First-principles data

HSE06 gives N on O's site in rutile SnO2 (P42/mnm) (charge +3, spin 1, about C1 symmetry, nucleus: O with 3 Sn at 2.05 to 2.09 Å, 2.55 Å from the atom with the most spin) (remark: this charge is never the stable one) an integrated p spin density inside the atomic PAW sphere of 0.044 electrons.
r²SCAN predicts that a phosphorus-on-oxygen substitution (PO) in corundum (Al$_{2}$O$_{3}$) has a distance between P and its nearest neighbor O in the +3 charge state of 1.67 angstrom, a phosphorus displacement from the lattice site in the +3 charge state of 1.32 angstrom, a distance between P and its nearest neighbor O in the +1 charge state of 1.85 angstrom, a phosphorus displacement from the lattice site in the +1 charge state of 0.38 angstrom, a distance between P and its nearest neighbor Al in the 0 charge state of 2.09 angstrom and a phosphorus displacement from the lattice site in the 0 charge state of 0.18 angstrom.
transition-state theory on rev-vdW-DF2//r²SCAN+rVV10 predicts that bis(ethylcyclopentadienyl)ruthenium adsorbed on a full inhibitor layer of 1-hexyne (bound by BuCCH → C6H9* + ½ H2; 6.1 per nm²) on pristine Cu(111) (10 Pa gas pressure, 1.48 nm² cell) (remark: not checked against measurements; with estimated vibrations) has a log₁₀ of the equilibrium fractional surface coverage of the undissociated molecule at 250 °C, reactions excluded of -11.7.
ωB97M-V/C-PCM//B3LYP-D4 gives the aqueous cleavage of the Si-Si bond of SiH3-SiH3 (a cluster model of silicon) by water (neat H₂O, direct path not via an adduct, 3 added explicit H₂O) (remark: this method missed its lab check; the change with temperature is unreliable) a common logarithm of the transition-state theory (TST) rate per bond per second in pure water at 80 °C of -9.5 and a common logarithm of the transition-state theory (TST) rate per bond per second in pure water at 160 °C of -6.7.
r²SCAN predicts that an O atom (neighbours Ga at 1.87 Å (which has 4 O), Zn at 1.92 Å (4 O), Zn at 2.05 Å (4 O), In at 2.27 Å (6 O); 3.22 Å from the defect) at interstitial H (charge -1; as H on metal; nearest metals Ga at 1.5 Å, In at 2.3 Å, Zn at 2.5 Å, Zn at 2.5 Å and Zn at 3.1 Å) in non-crystalline In–Ga–Zn oxide with [In]:[Ga]:[Zn] = 1:1:4 (remark: such values missed their lab check; a learned potential made the glass; usually not the lowest form at this charge; includes a lasting rearrangement of the glass) has a ¹⁷O NMR quadrupolar coupling parameter C_Q of 2.21 MHz and a quadrupolar asymmetry parameter η$_{Q}$ of 0.52.
CCSD(T)//ωB97X-D3(BJ) gives the removal of one hydrogen atom from an isolated AsHBr molecule to leave AsBr (remark: not checked against measurements) an energy required to break the bond at T = 0 K of 2.73 eV.
r²SCAN+rVV10 predicts that the ligand transfer F* + Si(CH3)4 → CH3* + SiF(CH3)3, which hands CH3 to a top Si atom (originally bonded to 3 N and 1 F) on β-Si3N4(0001) with 6.0 F and 6.0 NH per nm² (1.50 nm² cell) has a C-Si distance of the newly formed bond in the product of 1.86 angstrom.
PBE0-D3(BJ)//ωB97X-D3(BJ) predicts that the gas-phase dissociative ionization e⁻ + (SiH2O)3 → H5O3Si3⁺ (SMILES O1[SiH]O[SiH2]O[SiH2]1) + H + 2 e⁻ (parent molecule: cyclotrisiloxane) (remark: not checked against measurements) has a thermochemical reaction threshold ΔE(0 K) of 10.64 eV.
ωB97M-V/SMD//B3LYP-D4 predicts that the aqueous reaction of water with Si(OH)$_{3}$-NH$_{2}$ (a model cluster for silicon nitride) that breaks the Si–N bond with the help of H$_{2}$PO$_{4}$⁻ (plus 3 explicit H2O, etchant conc. 1 M, proceeding associatively) (remark: this method missed its lab check; ωB97M-V's Si-N barriers are far below those from measured etch rates) has a Δ‡G at 25 °C (greatest increase from the reactants or any preceding local minimum) of 23.0 kJ/mol, a log10(k$_{Eyring}$/s⁻¹) per bond at 25 °C with 1 mol/L etchant of 8.8 and a log_10 of the per-bond second-order Eyring rate constant (M⁻¹ s⁻¹) at 25 °C in the dilute limit of 8.8.
r²SCAN predicts that an O atom (bonded to 2 In and 2 Zn at 1.91 to 2.21 Å) in non-crystalline In–Ga–Zn oxide with [In]:[Ga]:[Zn] = 10:1:1 (quenched, defect-free, sample ID 2) (remark: such values missed their lab check; a learned potential made the glass) has a ¹⁷O NMR quadrupolar coupling parameter C_Q of 2.85 MHz and a quadrupolar asymmetry parameter η$_{Q}$ of 0.48.
scalar-relativistic MP2 predicts that an isolated pair of neutral Si atoms (lowest electronic state found, relative to the separate atoms) (remark: not checked against measurements) has an interaction potential at an internuclear distance of 0.9 Å of 75.52 eV, an interaction potential at an internuclear distance of 1 Å of 50.87 eV, an interaction potential at an internuclear distance of 1.1 Å of 34.51 eV, an interaction potential at an internuclear distance of 1.2 Å of 23.00 eV, an interaction potential at an internuclear distance of 1.3 Å of 14.65 eV and an interaction potential at an internuclear distance of 1.4 Å of 8.585 eV.
r²SCAN-D4//PBE0-D3(BJ) gives the gas-phase reaction SiH2I2 + H2O → SiH2I(OH) + HI (remark: not checked against measurements; the barrier from the reactants' complex may be much higher) a ΔH^‡ at 298 K for one step, referenced to isolated reactants of 33.7 kJ/mol.
r²SCAN-D4//ωB97X-D3(BJ) gives the gas-phase electron-impact dissociative ionization e + Si(NCO)$_{2}$ → Si(NCO)⁺ + NCO + 2e (remark: not checked against measurements) a thermochemical reaction threshold ΔE(0 K) of 11.71 eV.
scalar-relativistic ωB97M-V gives a single gas-phase pair of neutral H and Pt atoms (energies in the center-of-mass system, collision at zero impact parameter, lowest state found) (remark: not checked against measurements) a minimum interatomic separation R$_{min}$ in a collision at 300 eV of 0.3744 angstrom, a minimum interatomic separation R$_{min}$ in a collision at 1000 eV of 0.2251 angstrom and a minimum interatomic separation R$_{min}$ in a collision at 3000 eV of 0.1313 angstrom.
r²SCAN + SOC gives La$_{2}$C$_{2}$Cl (C2/c) (structure optimized with r2SCAN, axes chosen so that a > c > b) an average carrier speed at the Fermi level of 6.34 ×10⁵ m/s.
transition-state theory on optB88-vdW//r²SCAN+rVV10 predicts that the reaction Mo(CO)6 → MoC6O6* (in which the surface's Si-O bond parts) on dried amorphous SiO2, with strained, exposed Si and 1.4 free OH per nm² (1.45 nm² cell, gas at 10 Pa) (remark: r2SCAN+rVV10 missed its lab check on sticking probabilities; one patch of a glass that a learned potential made; the product can fall back, so it assumes a further step that takes 1 s; the slab has a lower form; with estimated vibrations) has a log10(r$_{net}$ / s⁻¹) per site at 150 °C, competing reactions neglected of -10.4, a log10(r$_{net}$ / s⁻¹) per site at 250 °C, competing reactions neglected of -10.9, a log10(r$_{net}$ / s⁻¹) per site at 350 °C, competing reactions neglected of -11.2 and a log10(r$_{net}$ / s⁻¹) per site at 450 °C, competing reactions neglected of -11.4.
LDA predicts that wz-AlN with a cation-site Sb concentration of 4.17% (fully relaxed, single Al$_{46}$Sb$_{2}$N$_{48}$ SQS) (remark: the same calculation in r2SCAN+rVV10 missed its lab check) has a high-frequency dielectric constant perpendicular to the c axis of 4.86 and an electronic dielectric constant along [0001] of 5.10.
a collision-limit estimate on ωB97M(2)//PBE0-D3(BJ) gives the gas-phase reaction [Y(NEtMe)3]2 → 2 Y(NEtMe)3 (remark: not checked against measurements) a log10 of an upper bound on the high-pressure rate constant in s⁻¹ at 200 °C of -7.5, a log10 of an upper bound on the high-pressure rate constant in s⁻¹ at 300 °C of -2.8 and a log10 of an upper bound on the high-pressure rate constant in s⁻¹ at 400 °C of 0.6.
r²SCAN+rVV10 gives tricarbonyl(2,3-dimethylbutadiene)ruthenium adsorbed on clean TiN(100) surface (supercell area of 1.16 nm²) (remark: not checked against measurements) a ΔE$_{ads}$ for the molecularly adsorbed state (negative = stable) of -1.79 eV.
B3LYP-D4/C-PCM with no outer waters gives [GaF(OH)(H$_{2}$O)$_{4}$]+ (solvent: water) (singlet state, octahedral geometry) an O–H distance for the bond involving the most positive hydrogen atom of 0.972 angstrom, a zero-point energy (ZPE) of 299.8 kJ/mol and a CN of Ga of 6.
transition-state theory on optB88-vdW//r²SCAN+rVV10 gives MoCl5 adsorbed on a full inhibitor layer of pinacolborane (bound by HBpin → BC6H12O2* + ½ H2; 2.6 per nm²), less one molecule per cell, on pristine Mo(110) (supercell area of 1.54 nm²) (remark: not checked against measurements; with estimated vibrations) an Arrhenius E$_{des}$ for intact molecular desorption at 400 °C of 6.13 eV, a 250 °C rate constant for desorption as the intact molecule, as log10(k/s⁻¹) of -41.0, a 400 °C rate constant for desorption as the intact molecule, as log10(k/s⁻¹) of -27.8 and a 550 °C rate constant for desorption as the intact molecule, as log10(k/s⁻¹) of -19.5.
PBE0-D3(BJ)//ωB97X-D3(BJ) predicts that the reactant complex of the gas-phase oxidative addition Rh(C2H4)Cp + H2O → RhH(C2H4)Cp(OH) (S = 0) (remark: not checked against measurements) has a H$_{rel}$ (298 K, separated reactants as zero) of -56.2 kJ/mol.
r²SCAN predicts that polar orthorhombic HfO$_{2}$ (space group Pca2₁) ((111)-oriented film under -1% epitaxial (biaxial) strain, coherent polarization switching through the tetragonal phase) (remark: the same calculation in r2SCAN+rVV10 missed its lab check; real films switch at far lower fields) has an E$_{c}$,int from the path's maximum slope, forward direction of 17.9 MV/cm and an intrinsic coercive field from the maximum slope of the switching path, backward of 18.4 MV/cm.
LAK on r²SCAN geometries gives an O atom (bonded to 2 In, 1 Ga and 1 Zn; 2.99 Å from the defect) at an O vacancy (charge 0; the missing O was bonded to 3 In and 1 Zn; nearest metals Zn at 1.6 Å, In at 2.0 Å, In at 2.3 Å, In at 2.5 Å and Zn at 3.0 Å) in amorphous form of InGaZnO$_{4}$ (remark: such values missed their lab check; a learned potential made the glass) a ¹⁷O NMR quadrupolar coupling parameter C_Q of 1.84 MHz.